Computed values

[PBEsol on HSE06 geometries] m-HfO2, Si(Hf)–Ta(Hf), charge 0, spin 1/2, about C1 symmetry, nucleus: O with 1 Si at 1.67 Å and 2 Hf at 2.11 to 2.17 Å, 1.67 Å from the atom with the most spin: isotropic ¹⁷O hyperfine coupling a = -47.7 MHz, axial ¹⁷O hyperfine coupling b (A∥ = a + 2b) = -8.81 MHz, quadrupole coupling eQVzz/h of ¹⁷O = -2.75 MHz, net spin on the atom (in its Voronoi cell) = 0.056 electrons